Calculated properties

crystal & case & method & remark & result \\
\hline
bare Co(0001) & reaction Mo(MeCp)(CO)2(NO) → O* + C8H7MoNO2* (Mo(MeCp)(CO)2(NO) = dicarbonyl(methylcyclopentadienyl)(nitrosyl)molybdenum), 0.84 nm² cell & r2SCAN+rVV10 & this method missed its lab check on barriers; other bonds change too & activation barrier relative to the adsorbed state 0.60 eV; transition-state level, with the zero of energy at the separated reactants -2.65 eV \\
wurtzite AlN with an aluminum vacancy at a 180° domain wall on the (11$\bar{2}$0) plane & armchair IDB, q = -3, 107 Å² of boundary per defect & r2SCAN on r2SCAN+rVV10 geometries & not checked against measurements; uncorrected for its images' field, which can attract the wall & binding energy of the defect to the domain wall, positive for attraction 0.387 eV; absolute value of the defect energy difference between the two domains 0.000 eV \\
Si(100)-p(2×2) (clean, buckled dimers) & surface Si atom (bonded to 3 Si, and to C of the adsorbate; 0.2 Å below the adsorbate-free surface's top heavy atom) beside reacted ZnMe2 (split into CH3Zn (on Si) and CH3 (on Si)), adsorbed at an areal density of 0.85/nm² & r2SCAN on r2SCAN+rVV10 geometries & other products may be lower & initial-state Bader charge of Si (no core hole) 0.84 e; final-state Bader charge of Si, including the core-hole charge -0.61 e \\
Si$_{3}$N$_{4}$(0001) (β phase, NH$_{2}$: 6.0 nm⁻², NH: 6.0 nm⁻²) & Mo atom (in Cl4Mo; bonded to 4 Cl, and to N of the surface) of the adsorbed product of the step N-H* + MoCl5 → N-MoCl4* + HCl, adsorbed at an areal density of 0.67/nm² & PBEsol ΔSCF on r2SCAN+rVV10 geometries & not checked against measurements; the product may have lower forms; about the mean of a spin-split line; functionals disagree widely; less sure for a transition metal in a compound & core-level Mo 3d5/2 binding-energy shift (relative to Mo bonded to 6 C in gaseous hexacarbonylmolybdenum) -0.93 eV \\
amorphous In-Ga-Zn oxide (In:Ga:Zn = 1:3:2) & In atom (bonded to 5 O at 2.08 to 2.30 Å), defect-free, quenched sample 7 & r2SCAN with semicore states & such values missed their lab check, which had only other elements; a learned potential made the glass & ¹¹⁵In nuclear quadrupole coupling constant (C_Q) 185 MHz \\
gas-phase dissociative electron attachment e⁻ + AcOMe → CH3C(O)OCH2⁻ + H & parent molecule: methyl acetate & r2SCAN-D4//ωB97X-D3(BJ) & not checked against measurements & thermodynamic energy threshold E$_{thr}$ at 0 K 3.59 eV \\
reaction Ir(MeCp)(cod)* + O* → Ir(cod)* + cyclo[C(CH3)(O)CHCHCHCH]* on Ir(111) & cod: 1,5-cyclooctadiene & harmonic transition-state theory on r2SCAN+rVV10//rev-vdW-DF2 & the same calculation in rev-vdW-DF2 missed its lab check on barriers; the path may rise further; only an estimate, as no saddle converged & log10 k$_{fwd}$ (s⁻¹ per site, unit coverages) at 200 °C 7.0; log10 k$_{fwd}$ (s⁻¹ per site, unit coverages) at 300 °C 7.8; log10 k$_{fwd}$ (s⁻¹ per site, unit coverages) at 400 °C 8.4; log10 k$_{b}$ (s⁻¹ per site, unit coverages) at 300 °C -14.1 \\
near-interfacial V_O defect with one F atom added, a-SiO$_{2}$ on a-InGaZnO$_{4}$ & in the amorphous SiO$_{2}$, 5.6 Å away from interface 1 & r2SCAN & one site in one model; shallow levels aren't counted & charge state stable throughout the band gap of amorphous InGaZnO$_{4}$ 1 e \\
amorphous InGaZnO4 of low density (4.75 g/cm³) & O atom (bonded to 2 In and 1 Ga; to 2 In and 2 Ga without the defect; 1.58 Å from the defect) at interstitial H (charge -1; as a hydroxyl; nearest metals Ga at 2.4 Å, In at 2.5 Å, In at 2.6 Å, In at 2.8 Å and Ga at 3.0 Å) & LAK on r2SCAN geometries & such values missed their lab check; a learned potential made the glass; it may ionize in a larger cell; metals trap two of the electrons, and in HSE06 such forms are almost never as stable as charge +1 & ¹⁷O quadrupole coupling C_Q (eQV_zz/h) 4.15 MHz \\
the gas-phase dissociation MoF4Cl2 → MoF4Cl + Cl & - & CCSD(T)//ωB97X-D3(BJ) & not checked against measurements; some of this molecule's thresholds have a large triples correction & D_0 1.77 eV \\
reaction Al(CH3CH(CH2)CH3)2* + Ti(N(CH3)2)2Cl2* → Al(CH3CH(CH2)CH3)2Cl* + Ti(N(CH3)2)2Cl* on Al-terminated γ-TiAl(110) & - & harmonic transition-state theory on optB88-vdW//rev-vdW-DF2 & the same calculation in rev-vdW-DF2 missed its lab check on barriers & log10 k$_{fwd}$ (s⁻¹ per site, unit coverages) at 200 °C 7.9; log10 k$_{fwd}$ (s⁻¹ per site, unit coverages) at 300 °C 8.8; log10 k$_{fwd}$ (s⁻¹ per site, unit coverages) at 400 °C 9.5; log10 k$_{b}$ (s⁻¹ per site, unit coverages) at 300 °C 8.1 \\
bare Mo(110) & Cl atom (bonded to 3 Mo of the surface) of the adsorbed product of the step MoOCl4 → MoOCl3* + Cl*, coverage 0.89 per nm² & r2SCAN ΔSCF on r2SCAN+rVV10 geometries & its lab check passed, but had no case like this; the product may have lower forms & Cl 2p3/2 core-level binding energy relative to E$_{F}$ (calibrated against one experimental peak) 199.39 eV \\